Calculated properties

Ba(OH)I·4H2O (space group P-1) by GW (G₀W₀@r2SCAN) → calculated minimum direct band gap 6.38 eV, quasiparticle weight at the valence band maximum 0.82, Z_CBM 0.87, calculated band gap in the presence of spin-orbit coupling 6.21 eV, calculated minimum direct band gap with spin-orbit coupling 6.21 eV